methylated amorphous SiO2 (a model of SiOCH), with 2.8 Si-CH3 and 1.4 OH per nm², reaction C4H12NSi* + H2O → C4H13NOSi + H* at a full inhibitor layer of bis(dimethylamino)dimethylsilane (bound by SiMe2(NMe2)2 + H* → SiC4H12N* + C2H7N; 0.7 per nm²), 1.45 nm² cell, gas at 10 Pa | transition-state theory on HSE06-D3(BJ)//r2SCAN+rVV10 (remark: r2SCAN+rVV10 missed its lab check on layers' densities and losses; one patch of a glass that a learned potential made; the slab may have a lower form) | log10(net TOF / s⁻¹) at 150 °C, without competing reactions: -17.4 | log10(net TOF / s⁻¹) at 250 °C, without competing reactions: -14.1 | log10(net TOF / s⁻¹) at 350 °C, without competing reactions: -11.9 | log10(net TOF / s⁻¹) at 450 °C, without competing reactions: -10.2